According to ωB97M-V//ωB97X-D3(BJ), gaseous AlH2Et (name: ethyldihydridoaluminium) has a first vertical ionization energy of 9.86 eV and an adiabatic ionisation potential (AIP) of 8.88 eV.

At the r2SCAN-D4//ωB97X-D3(BJ) level, gaseous MnS2 (name: manganese disulfide) (remark: not checked against measurements) shows a first vertical ionization energy of 9.05 eV, an AIE (cation rearranges) of 8.45 eV, an EA (vertical) of 3.13 eV, an adiabatic electron affinity of 3.15 eV and an E(neutral) − E(anion) at the anion's equilibrium geometry of 3.08 eV.

At the PBE0-D3(BJ)//ωB97X-D3(BJ) level, gaseous Si(OH)3(OEt) (name: ethoxytrihydroxysilane) (remark: not checked against measurements) shows a first vertical ionization energy of 10.37 eV and an adiabatic ionisation potential (AIP) of 9.53 eV.

According to ωB97M-V//ωB97X-D3(BJ), gaseous TaCl3I (name: trichloroiodotantalum) (remark: not checked against measurements) has a first vertical ionization energy of 7.48 eV, an adiabatic ionisation potential (AIP) of 7.15 eV and an adiabatic electron affinity of 2.14 eV.

According to B2GP-PLYP-D3(BJ)//ωB97X-D3(BJ), gaseous PtHMe3 (name: hydridotrimethylplatinum) (remark: not checked against measurements) has a first vertical ionization energy of 8.31 eV, an adiabatic ionisation potential (AIP) of 7.73 eV, an EA (vertical) of 0.44 eV, an adiabatic electron affinity of 1.41 eV and an E(neutral) − E(anion) at the anion's equilibrium geometry of 2.40 eV.

According to CCSD(T)//ωB97X-D3(BJ), gaseous BCl2(O2CH) (name: dichloro(formato)borane) (remark: not checked against measurements) has a first vertical ionization energy of 11.70 eV, an adiabatic ionisation potential (AIP) of 10.74 eV, an adiabatic electron affinity of 0.79 eV and an E(neutral) − E(anion) at the anion's equilibrium geometry of 2.59 eV.

According to ωB97M-V//ωB97X-D3(BJ), gaseous ZrCl2(NH2)2 (name: diamidodichlorozirconium) (remark: not checked against measurements) has a first vertical ionization energy of 9.93 eV, an adiabatic ionisation potential (AIP) of 9.18 eV, an adiabatic electron affinity of 0.52 eV and an E(neutral) − E(anion) at the anion's equilibrium geometry of 1.10 eV.

According to B2GP-PLYP-D3(BJ)//ωB97X-D3(BJ), gaseous Al(iPr)3 (name: triisopropylaluminium) has a first vertical ionization energy of 8.39 eV and an adiabatic ionisation potential (AIP) of 7.66 eV.

At the B2GP-PLYP-D3(BJ)//ωB97X-D3(BJ) level, gaseous Ta(NtBu)(NH2) (name: amido(tert-butylimido)tantalum) (remark: not checked against measurements; spin-contaminated) shows a first vertical ionization energy of 6.20 eV, an adiabatic ionisation potential (AIP) of 6.11 eV, an EA (vertical) of 0.49 eV and an adiabatic electron affinity of 0.77 eV.

According to B2GP-PLYP-D3(BJ)//ωB97X-D3(BJ), gaseous SnCl4(thf) (name: tetrachloro(tetrahydrofuran)tin) (remark: not checked against measurements) has a first vertical ionization energy of 10.88 eV, an adiabatic ionisation energy (cation relaxes to weakly associated fragments) of 9.59 eV, an EA (vertical) of 0.95 eV, an electron affinity (adiabatic, anion in loosely held pieces) of 2.15 eV and an anion VDE (anion is a weakly bound complex of fragments) of 3.91 eV.

According to r2SCAN-D4//ωB97X-D3(BJ), gaseous AlH(NHtBu) (name: (tert-butylamido)hydridoaluminium) (remark: not checked against measurements) has a first vertical ionization energy of 7.50 eV, an adiabatic ionisation potential (AIP) of 6.29 eV, an EA (vertical) of 0.48 eV, an adiabatic electron affinity of 0.87 eV and an E(neutral) − E(anion) at the anion's equilibrium geometry of 1.19 eV.

At the r2SCAN-D4//ωB97X-D3(BJ) level, gaseous AsHMe2 (name: dimethylarsine) (remark: this method's mean absolute error is over its lab check's limit) shows a first vertical ionization energy of 8.97 eV.

According to r2SCAN-D4//ωB97X-D3(BJ), gaseous Pd(OAc)2 (name: bis(acetato)palladium) (remark: not checked against measurements) has a first vertical ionization energy of 9.04 eV, an adiabatic ionisation potential (AIP) of 8.97 eV, an EA (vertical) of 0.66 eV, an adiabatic electron affinity of 1.76 eV and an E(neutral) − E(anion) at the anion's equilibrium geometry of 2.84 eV.

According to B2GP-PLYP-D3(BJ)//ωB97X-D3(BJ), gaseous Mg(OEt)2 (name: diethoxomagnesium) (remark: not checked against measurements) has a first vertical ionization energy of 9.25 eV, an adiabatic ionisation potential (AIP) of 9.09 eV, an adiabatic electron affinity of 0.37 eV and an E(neutral) − E(anion) at the anion's equilibrium geometry of 1.23 eV.

At the B2GP-PLYP-D3(BJ)//ωB97X-D3(BJ) level, gaseous [NbF5]2 (name: niobium pentafluoride dimer) (remark: not checked against measurements) shows a first vertical ionization energy of 15.13 eV, an adiabatic ionisation potential (AIP) of 12.97 eV, an EA (vertical) of 2.11 eV, an adiabatic electron affinity of 2.86 eV and an E(neutral) − E(anion) at the anion's equilibrium geometry of 3.79 eV.

At the B2GP-PLYP-D3(BJ)//ωB97X-D3(BJ) level, gaseous MoH(CO) (name: carbonylhydridomolybdenum) (remark: not checked against measurements) shows a first vertical ionization energy of 7.91 eV and an adiabatic ionisation potential (AIP) of 7.01 eV.

At the PBE0-D3(BJ)//ωB97X-D3(BJ) level, gaseous As(CF3) (name: (trifluoromethyl)arsenic) (remark: not checked against measurements) shows a first vertical ionization energy of 10.02 eV, an AIE (cation rearranges) of 8.63 eV, an EA (vertical) of 1.58 eV, an adiabatic electron affinity of 1.69 eV and an E(neutral) − E(anion) at the anion's equilibrium geometry of 1.80 eV.

According to r2SCAN-D4//ωB97X-D3(BJ), gaseous MnBr(CO)5 (name: bromopentacarbonylmanganese) (remark: not checked against measurements; the double hybrid and the other functionals disagree) has a first vertical ionization energy of 8.72 eV and an EA (vertical) of 0.89 eV.

At the CCSD(T)//ωB97X-D3(BJ) level, gaseous MoFCl3 (name: trichlorofluoromolybdenum) (remark: not checked against measurements) shows a first vertical ionization energy of 9.09 eV, an adiabatic ionisation potential (AIP) of 8.95 eV, an adiabatic electron affinity of 2.70 eV and an E(neutral) − E(anion) at the anion's equilibrium geometry of 3.60 eV.

At the PBE0-D3(BJ)//ωB97X-D3(BJ) level, gaseous Li(OH) (name: hydroxolithium) (remark: not checked against measurements) shows a first vertical ionization energy of 9.11 eV, an adiabatic ionisation potential (AIP) of 8.66 eV and an EA (vertical) of 0.28 eV.

At the CCSD(T)//ωB97X-D3(BJ) level, gaseous InMe2(NSi2H6) (name: (disilylamido)dimethylindium) (remark: not checked against measurements) shows a first vertical ionization energy of 9.11 eV, an adiabatic ionisation potential (AIP) of 8.33 eV, an adiabatic electron affinity of 0.87 eV and an E(neutral) − E(anion) at the anion's equilibrium geometry of 1.81 eV.

At the ωB97M-V//ωB97X-D3(BJ) level, gaseous Ti(OiPr) (name: isopropoxotitanium) (remark: not checked against measurements; a ground state's spin is unsure) shows a first vertical ionization energy of 6.14 eV, an adiabatic ionisation potential (AIP) of 5.92 eV, an EA (vertical) of 0.73 eV and an adiabatic electron affinity of 0.80 eV.

At the B2GP-PLYP-D3(BJ)//ωB97X-D3(BJ) level, gaseous NiF3 (name: nickel trifluoride) (remark: not checked against measurements; the double hybrid and the other functionals disagree; an electronic state is unsure; not a one-electron transition, so may not be a spectrum's first strong band) shows a first vertical ionization energy of 14.34 eV.

At the PBE0-D3(BJ)//ωB97X-D3(BJ) level, gaseous AlMe3(NH3) (name: amminetrimethylaluminium) (remark: not checked against measurements) shows a first vertical ionization energy of 8.67 eV and an adiabatic ionisation potential (AIP) of 7.85 eV.